amorphous In-Ga-Zn-O (In:Ga:Zn = 2:1:1), O atom (neighbours Ga at 1.86 Å (which has 5 O), Zn at 1.87 Å (4 O), In at 2.05 Å (5 O); 2.51 Å from the defect) at an O vacancy (charge +2; the missing O was bonded to 2 In and 2 Zn; nearest metals Zn at 2.2 Å, Zn at 2.4 Å, In at 2.5 Å, In at 2.7 Å and Ga at 2.9 Å) by LAK ΔSCF on r2SCAN geometries (remark: not checked against measurements; a learned potential made the glass; includes a lasting rearrangement of the glass; without the cell's charged background, about 0.2 eV higher per unit of positive charge) → O 1s core-level shift (CLS) from the mean O binding energy in the pristine film 0.09 eV
clean CoSi2(111) surface with Si–Co–Si trilayer termination, O atom (bonded to C, and to Si of the surface) of intact adsorbed HCOOH, coverage 0.91 per nm² by RPBE ΔSCF on r2SCAN+rVV10 geometries (remark: not checked against measurements; at best metastable, as a reacted form is lower) → O 1s CLS vs. C-bonded O in gas-phase HCOOH (WF of the adsorbate-free surface added) -0.76 eV
amorphous In-Ga-Zn-O (In:Ga:Zn = 1:1:2), O atom (neighbours Zn at 1.92 Å (which has 4 O), Zn at 1.97 Å (4 O), Zn at 2.01 Å (4 O), In at 2.29 Å (6 O)), defect-free, quenched sample 6 by r2SCAN ΔSCF (remark: not checked against measurements; a learned potential made the glass) → O 1s core-level shift (CLS) from the mean O binding energy in the pristine film -0.12 eV
α-cristobalite SiO2 (101) with silanol number α_OH = 4.9 nm⁻² (single silanols), O atom (in a molecule with no bond to the surface; bonded to S) of intact adsorbed MeSO3H, coverage 0.61 per nm² by PBEsol ΔSCF on r2SCAN+rVV10 geometries (remark: not checked against measurements) → O 1s CLS w.r.t. the S-bound O site of gas-phase MsOH -0.63 eV
InGaZnO4 (amorphous, low density, 4.75 g/cm³), O atom (neighbours Ga at 1.84 Å (which has 3 O), In at 2.14 Å (5 O), In at 2.17 Å (5 O); 2.83 Å from the defect) at interstitial H (charge -1; as H on metal; nearest metals Ga at 1.6 Å, Zn at 2.1 Å, Ga at 3.2 Å, Zn at 3.4 Å and In at 3.7 Å) by LAK ΔSCF on r2SCAN geometries (remark: not checked against measurements; a learned potential made the glass; usually not the lowest form at this charge; without the cell's charged background, about 0.2 eV higher per unit of positive charge) → O 1s core-level shift (CLS) from the mean O binding energy in the pristine film -0.85 eV
monoclinic HfO2(001) between Ti3AlC(001) electrodes, O atom (bonded to 3 Hf at 2.06 to 2.22 Å; 3.0 Å from the defect's centre; 3.2 Å into the monoclinic HfO2(001) from the electrode's outer plane) at interstitial O (2.1 Å into the monoclinic HfO2(001) from the electrode's outer plane) in a stack by LAK ΔSCF on r2SCAN geometries (remark: atoms' shifts narrowly missed their lab check; one small model of the interface; includes a wider rearrangement of the stack; the stack's own moments are left out) → defect-induced shift in the O 1s binding energy of the same atom -0.23 eV
a-InZnO (In:Zn = 1:3), O atom (neighbours Zn at 1.98 Å (which has 4 O), Zn at 2.04 Å (4 O), Zn at 2.15 Å (5 O), In at 2.29 Å (5 O), Zn at 2.29 Å (5 O)), defect-free, quenched sample 2 by r2SCAN ΔSCF (remark: not checked against measurements; a learned potential made the glass) → O 1s core-level shift (CLS) from the mean O binding energy in the pristine film -0.22 eV
amorphous HfO2 film on amorphous Al2O3, O atom (bonded to 3 Al at 1.80 to 1.86 Å; 4.1 Å from the defect's centre; 2.8 Å into the amorphous Al2O3 from the interface) at interstitial H (charge -1; 0.1 Å into the amorphous HfO2 from the interface) in a stack by HSE06 ΔSCF (remark: atoms' shifts narrowly missed their lab check; one small model of the interface; includes a wider rearrangement of the stack) → defect-induced shift in the O 1s binding energy of the same atom -0.11 eV
bare TiN(100), O atom (in ClMoO2; bonded to Mo, and to Ti of the surface; one of 2 alike) of the adsorbed product of the step MoO2Cl2 → MoO2Cl* + Cl*, coverage 0.86 per nm² by RPBE ΔSCF on r2SCAN+rVV10 geometries (remark: not checked against measurements; the product may have lower forms) → O 1s CLS vs. Mo-bonded O in gas-phase MoO2Cl2 (WF of the adsorbate-free surface added) -5.59 eV
amorphous HfO2 film on amorphous SiO2, O atom (bonded to 1 H at 0.97 Å, 1 Si at 1.71 Å and 1 Hf at 2.21 Å; bonded to the added H; 0.9 Å into the amorphous SiO2 from the interface) at interstitial H (charge +1; 1.7 Å into the amorphous SiO2 from the interface) in a stack by r2SCAN ΔSCF on HSE06 geometries (remark: atoms' shifts narrowly missed their lab check; one small model of the interface) → defect-induced shift in the O 1s binding energy of the same atom 3.34 eV
Ru(0001)/amorphous HfO2/Ru(0001) stack, O atom (bonded to 4 Hf at 2.05 to 2.69 Å; 2.1 Å from the defect's centre; 3.4 Å into the amorphous HfO2 from the electrode's outer plane) at an O vacancy (2.2 Å into the amorphous HfO2 from the electrode's outer plane) in a stack by PBEsol ΔSCF on r2SCAN geometries (remark: atoms' shifts narrowly missed their lab check; one small model of the interface; the stack has a lower, rebuilt form; includes a wider rearrangement of the stack; the shift's zero is unsure by a few tenths of an eV) → O 1s XPS chemical shift from the mean binding energy 3–5.5 Å from the metal electrode in defect-free amorphous HfO2 -0.02 eV, O 1s binding-energy shift excluding final-state screening, referenced to the average 3 to 5.5 Å from the metal in amorphous HfO2 without the defect 0.20 eV, final-state contribution to the O 1s core-level shift relative to the average line 3 to 5.5 Å from the metal in defect-free amorphous HfO2 -0.22 eV
Al2O3 on (0001) Al0.25Ga0.75N, O atom (bonded to 3 Al at 1.77 to 1.85 Å; 1.1 Å into the amorphous Al2O3 from the interface at the N face (000-1) of Al0.25Ga0.75N) in a stack by r2SCAN ΔSCF on HSE06 geometries (remark: atoms' shifts narrowly missed their lab check; one small model of the interface; the glass has partly ordered) → ΔE_B(O 1s) referenced to the average line position inside the a-Al2O3 layer 0.43 eV
HfSiO4 on (001) silicon, O atom (bonded to 2 Si at 1.64 to 1.65 Å with an angle of 141°; 4.1 Å from the defect's centre; 0.1 Å into the Si from the interface) at a Si dangling bond (backed by three Si) (charge 0; spin moment 1 μB; 0.7 Å into the Si from the interface) in a stack by HSE06 ΔSCF (remark: atoms' shifts narrowly missed their lab check; one small model of the interface; the mean of any spin-split line) → defect-induced shift in the O 1s binding energy of the same atom 0.01 eV
monoclinic HfO2(010) sandwiched between TiN(001) electrodes, O atom (bonded to 2 Hf at 1.97 to 2.10 Å and 1 Ti at 2.08 Å; 3.0 Å from the defect's centre; 2.0 Å into the monoclinic HfO2(010) from the electrode's outer plane) at interstitial F (2.0 Å into the monoclinic HfO2(010) from the electrode's outer plane) in a stack by LAK ΔSCF on r2SCAN geometries (remark: atoms' shifts narrowly missed their lab check; one small model of the interface; the stack has a lower, rebuilt form; includes a wider rearrangement of the stack; atoms move off their sites) → defect-induced shift in the O 1s binding energy of the same atom -0.75 eV
amorphous ZrO2 film on amorphous Al2O3, O atom (bonded to 1 Al at 1.82 Å and 2 Zr at 2.05 to 2.18 Å; 1.7 Å from the defect's centre; 1.3 Å into the amorphous ZrO2 from the interface) at an O vacancy (charge +1; spin moment 1 μB; 1.7 Å into the amorphous ZrO2 from the interface) in a stack by HSE06 ΔSCF (remark: atoms' shifts narrowly missed their lab check; one small model of the interface; the mean of any spin-split line; includes a wider rearrangement of the stack; the carrier is trapped on other atoms nearby) → O 1s binding energy shift relative to the average inside the defect-free amorphous ZrO2 0.33 eV
a-Ga2O3, O atom (of a hydroxyl; neighbours Ga at 2.00 Å (which has 6 O), Ga at 2.00 Å (5 O), Ga at 2.32 Å (5 O); H at 1.006 Å; 1.01 Å from the defect) at interstitial H (charge +1; as a hydroxyl; nearest metals Ga at 2.4 Å, Ga at 2.5 Å, Ga at 2.6 Å, Ga at 2.6 Å and Ga at 2.7 Å) by r2SCAN ΔSCF (remark: a learned potential made the glass; without the cell's charged background, about 0.2 eV higher per unit of positive charge) → O 1s core-level shift (CLS) from the mean O binding energy in the pristine film 1.08 eV